Simulation summary

Task: estimate the rev-vdW-DF2 result for an ordered monolayer of the phosphonic acid C11H25O3P (R-PO(OH)2 → RPO3H* + H*, R = undecyl, H* on a surface anion) on clean (10-10) facet of AlN (coverage 4.32 molecules nm⁻², 2 per surface cell) (remark: this kind of calculation missed its lab check; protons moved, so the layer isn't quite the equation's product; the molecules pull a cation off the surface, and may etch it).
Answer: height of the monolayer's topmost atom above that of the uncoated surface, excluding hydrogen atoms 14.3 Å

Q: What does rev-vdW-DF2 give for an ordered monolayer of the thiol C11H25NS (R-SH → RS* + H*, R = 11-aminoundecyl, H* on a surface anion) on clean (10-10) facet of GaN (coverage 2.43 molecules nm⁻², 2 per surface cell) (remark: this kind of calculation missed its lab check)?
A: The height of the monolayer's topmost atom above that of the uncoated surface, excluding hydrogen atoms is 8.5 Å.

Task: estimate the rev-vdW-DF2 result for an ordered monolayer of the amine C4H11N (R-NH2 → RNH2*, R = butyl) on clean (100) facet of MgO (coverage 4.55 molecules nm⁻², 2 per surface cell) (remark: this kind of calculation missed its lab check).
Answer: height of the monolayer's topmost atom above that of the uncoated surface, excluding hydrogen atoms 6.2 Å

Task: estimate the rev-vdW-DF2 result for an ordered monolayer of the carboxylic acid C13H23F3O2 (R-COOH → RCOO* + ½ H2, R = 12,12,12-trifluorododecyl) on clean Ag(111) single-crystal surface (coverage 4.63 molecules nm⁻², 1 per surface cell) (remark: this kind of calculation missed its lab check).
Answer: height of the monolayer's topmost atom above that of the uncoated surface, excluding hydrogen atoms 16.1 Å

Task: estimate the rev-vdW-DF2 result for an ordered monolayer of the carboxylic acid C19H38O2 (R-COOH → RCOO* + H*, R = octadecyl, H* on a surface anion) on bare wurtzite ZnO(10-10) (4.47 molecules per nm², 3 per cell) (remark: this kind of calculation missed its lab check).
Answer: height of the monolayer's topmost atom above that of the uncoated surface, excluding hydrogen atoms 20.9 Å

Q: What does rev-vdW-DF2 give for an ordered monolayer of the phosphonic acid C11H25O4P (R-PO(OH)2 → RPO3H* + ½ H2, R = 11-hydroxyundecyl) on clean Au(111) single-crystal surface (coverage 3.92 molecules nm⁻², 2 per surface cell) (remark: this kind of calculation missed its lab check; without the herringbone reconstruction)?
A: The height of the monolayer's topmost atom above that of the uncoated surface, excluding hydrogen atoms is 13.6 Å.

Task: estimate the rev-vdW-DF2 result for an ordered monolayer of the carboxylic acid C8H8O2 (R-COOH → RCOO* + H*, R = benzyl, H* on a surface anion) on bare monoclinic WO3(001) (1.84 molecules per nm², 1 per cell) (remark: this kind of calculation missed its lab check; protons moved, so the layer isn't quite the equation's product).
Answer: height of the monolayer's topmost atom above that of the uncoated surface, excluding hydrogen atoms 3.4 Å

Q: What does rev-vdW-DF2 give for an ordered monolayer of the amine C10H6F17N (R-NH2 → RNH2*, R = 1H,1H,2H,2H-perfluorodecyl) on bare Al(111) (2.9 molecules per nm², 1 per cell) (remark: this kind of calculation missed its lab check)?
A: The height of the monolayer's topmost atom above that of the uncoated surface, excluding hydrogen atoms is 11.8 Å.

Task: estimate the rev-vdW-DF2 result for an ordered monolayer of the thiol C6H5F9S (R-SH → RS* + ½ H2, R = 1H,1H,2H,2H-perfluorohexyl) on clean Pt(111) single-crystal surface (coverage 3 molecules nm⁻², 1 per surface cell) (remark: this kind of calculation missed its lab check).
Answer: height of the monolayer's topmost atom above that of the uncoated surface, excluding hydrogen atoms 7.9 Å

Q: What does rev-vdW-DF2 give for an ordered monolayer of the sulfonic acid C6H6O3S (R-SO3H → RSO3* + H*, R = phenyl, H* on a surface anion) on clean rutile TiO2 (110) surface (coverage 3.49 molecules nm⁻², 2 per surface cell) (remark: this kind of calculation missed its lab check; sensitive to the slab's thickness)?
A: The height of the monolayer's topmost atom above that of the uncoated surface, excluding hydrogen atoms is 5.3 Å.

Q: What does rev-vdW-DF2 give for an ordered monolayer of the thiol C12H10S (R-SH → RS* + ½ H2, R = biphenyl-4-yl) on clean (110) facet of NiAl (coverage 3.46 molecules nm⁻², 2 per surface cell) (remark: this kind of calculation missed its lab check)?
A: The height of the monolayer's topmost atom above that of the uncoated surface, excluding hydrogen atoms is 8.1 Å.

Task: estimate the rev-vdW-DF2 result for an ordered monolayer of the carboxylic acid C13H10O2 (R-COOH → RCOO* + ½ H2, R = biphenyl-4-yl) on clean Cu(100) single-crystal surface (coverage 4.51 molecules nm⁻², 2 per surface cell) (remark: this kind of calculation missed its lab check).
Answer: height of the monolayer's topmost atom above that of the uncoated surface, excluding hydrogen atoms 11.0 Å

Q: What does rev-vdW-DF2 give for an ordered monolayer of the amine C4H11N (R-NH2 → RNH2*, R = butyl) on bare Pd(111) (4.36 molecules per nm², 2 per cell) (remark: this kind of calculation missed its lab check; r2SCAN+rVV10's magnetism here may be an artefact)?
A: The height of the monolayer's topmost atom above that of the uncoated surface, excluding hydrogen atoms is 5.7 Å.

Task: estimate the rev-vdW-DF2 result for an ordered monolayer of the carboxylic acid C12H24O2 (R-COOH → RCOO* + ½ H2, R = undecyl) on clean Ir(111) single-crystal surface (coverage 5.24 molecules nm⁻², 1 per surface cell) (remark: this kind of calculation missed its lab check).
Answer: height of the monolayer's topmost atom above that of the uncoated surface, excluding hydrogen atoms 16.4 Å

Q: What does rev-vdW-DF2 give for an ordered monolayer of the phosphonic acid C7H9O3P (R-PO(OH)2 → RPO3H* + H*, R = benzyl, H* on a surface anion) on clean rutile SnO2 (110) surface (coverage 4.66 molecules nm⁻², 2 per surface cell) (remark: this kind of calculation missed its lab check; sensitive to the slab's thickness; not every molecule is bonded to the surface; a proton has passed between the heads, so the equation gives their average form)?
A: The height of the monolayer's topmost atom above that of the uncoated surface, excluding hydrogen atoms is 7.6 Å.

Q: What does rev-vdW-DF2 give for an ordered monolayer of the alkyne C20H38 (R-C≡CH → RCC* + ½ H2, R = octadecyl) on clean Ni(111) single-crystal surface (coverage 4.81 molecules nm⁻², 1 per surface cell) (remark: this kind of calculation missed its lab check)?
A: The height of the monolayer's topmost atom above that of the uncoated surface, excluding hydrogen atoms is 20.7 Å.

Q: What does rev-vdW-DF2 give for an ordered monolayer of the phosphonic acid C8H19O3P (R-PO(OH)2 → RPO3* + H2, R = octyl) on clean Ta(110) single-crystal surface (coverage 5.21 molecules nm⁻², 2 per surface cell) (remark: this kind of calculation missed its lab check)?
A: The height of the monolayer's topmost atom above that of the uncoated surface, excluding hydrogen atoms is 12.1 Å.

Q: What does rev-vdW-DF2 give for an ordered monolayer of the thiol C11H22S (R-SH → RS* + H*, R = undec-10-enyl, H* on a surface anion) on bare monoclinic ZrO2(-111) (4.51 molecules per nm², 2 per cell) (remark: this kind of calculation missed its lab check; protons moved, so the layer isn't quite the equation's product)?
A: The height of the monolayer's topmost atom above that of the uncoated surface, excluding hydrogen atoms is 11.7 Å.

Q: What does rev-vdW-DF2 give for an ordered monolayer of the carboxylic acid C9H18O2 (R-COOH → RCOO* + ½ H2, R = octyl) on clean Re(0001) single-crystal surface (coverage 5.08 molecules nm⁻², 1 per surface cell) (remark: this kind of calculation missed its lab check)?
A: The height of the monolayer's topmost atom above that of the uncoated surface, excluding hydrogen atoms is 12.0 Å.

Task: estimate the rev-vdW-DF2 result for an ordered monolayer of the amine C12H27N (R-NH2 → RNH2*, R = dodecyl) on clean (110) facet of RuO2 (coverage 2.55 molecules nm⁻², 1 per surface cell) (remark: this kind of calculation missed its lab check; r2SCAN+rVV10's magnetism here may be an artefact; without spin, though the layer may be magnetic).
Answer: height of the monolayer's topmost atom above that of the uncoated surface, excluding hydrogen atoms 7.7 Å

Q: What does rev-vdW-DF2 give for an ordered monolayer of the carboxylic acid C13H26O2 (R-COOH → RCOO* + ½ H2, R = dodecyl) on bare Ti(0001) (5.39 molecules per nm², 2 per cell) (remark: this kind of calculation missed its lab check; r2SCAN+rVV10's magnetism here may be an artefact; a carboxylate has bent over, and binds through its carbon too; without spin, though the layer may be magnetic)?
A: The height of the monolayer's topmost atom above that of the uncoated surface, excluding hydrogen atoms is 15.3 Å.

Q: What does rev-vdW-DF2 give for an ordered monolayer of the phosphonic acid C12H27O3P (R-PO(OH)2 → RPO3H* + ½ H2, R = dodecyl) on clean (100) facet of TiC (coverage 3.06 molecules nm⁻², 2 per surface cell) (remark: this kind of calculation missed its lab check)?
A: The height of the monolayer's topmost atom above that of the uncoated surface, excluding hydrogen atoms is 11.3 Å.

Q: What does rev-vdW-DF2 give for an ordered monolayer of the carboxylic acid C19H38O2 (R-COOH → RCOO* + ½ H2, R = octadecyl) on bare CoSi2(111), ending in a Si-Co-Si trilayer (4.1 molecules per nm², 2 per cell) (remark: this kind of calculation missed its lab check)?
A: The height of the monolayer's topmost atom above that of the uncoated surface, excluding hydrogen atoms is 18.8 Å.